HSE06 predicts that La2ZnPdO6 [R-3] has an E_f of -2.23 eV per atom.
r2SCAN gives MgCd4S5 [P3m1] an E_f of -0.97 eV per atom.
r2SCAN+U gives YMnW2O8 [#2] an E_f of -2.59 eV per atom.
r2SCAN+rVV10 predicts that Ag16Be8Sn8CTe32 [#1] (NSP calculation) has an E_f of -0.11 eV per atom.
r2SCAN gives AgCdGaTe3 [#20] an E_f of -0.41 eV per atom.
r2SCAN gives silicon arsenide [#194] an E_f of -0.11 eV per atom.
r2SCAN predicts that GdPtSn [#189] has an E_f of -1.14 eV per atom.
HSE06 gives Ag2AlBS4 [I-4] an E_f of -0.61 eV per atom.
HSE06 predicts that Zn3Al2Se6 [#5] has an E_f of -0.93 eV per atom.
r2SCAN+rVV10 predicts that BiTeS [#14] has an E_f of -0.20 eV per atom.
PBEsol gives SrRh3P2 [#12] an E_f of -0.91 eV per atom.
r2SCAN gives In2Te [P-3m1] an E_f of -0.28 eV per atom. Experiment gives In2Te (orthorhombic, Pnnm) a formation enthalpy of -79.9 kJ/mol, or -0.276 eV/atom (298 K).
HSEsol predicts that Tl24Hg7SnBr40 [#119] has an E_f of -0.77 eV per atom.
r2SCAN+rVV10 gives NiHfBr6 [#163] an E_f of -1.24 eV per atom.
r2SCAN+U predicts that orthorhombic lanthanum vanadite has an E_f of -3.27 eV per atom.
r2SCAN+rVV10 predicts that PbGe(BO3)2 [R-3] has an E_f of -2.16 eV per atom.
B3LYP predicts that Zn8In7BP8S8 [#160] has an E_f of -0.60 eV per atom.
PBEsol predicts that HfZr4N6 [Cmcm] has an E_f of -1.76 eV per atom.
r2SCAN+U gives CaGeO3 perovskite [Pnma] an E_f of -2.56 eV per atom. Measurements on CaGeO3 (triclinic, P-1) find a formation enthalpy of -1285.3 kJ/mol (298 K).
r2SCAN predicts that NdSc3Hf4O14 [#166] has an E_f of -3.64 eV per atom.
HSE06 predicts that Tl3Al13S21 [#8] has an E_f of -1.15 eV per atom.
r2SCAN predicts that half-Heusler TiRhSn has an E_f of -0.64 eV per atom.
HSE06 predicts that ordered Ni2Zr0.125Ti0.875O4 [#215] has an E_f of -2.24 eV per atom.
r2SCAN+rVV10 predicts that Y2Mg2Os [I4/mmm] has an E_f of -0.17 eV per atom.
r2SCAN+U gives ScV2O6 [P21/m] an E_f of -2.82 eV per atom.
r2SCAN predicts that Sn2GeO6 [P42/mnm] has an E_f of -1.82 eV per atom.
HSE06+D3 gives BiSbTe2S [#160] an E_f of -0.25 eV per atom.
r2SCAN predicts that Li3Ni4Sn2 [P-3m1] has an E_f of -0.19 eV per atom.
r2SCAN+rVV10 gives LaLuO3 [Pnma] an E_f of -3.84 eV per atom.
r2SCAN predicts that BaSr5O6 [#12] has an E_f of -2.92 eV per atom.
r2SCAN gives Nb3Ga [P42/n] an E_f of -0.20 eV per atom.
HSEsol gives PbGe26Te27 [#225] an E_f of -0.06 eV per atom.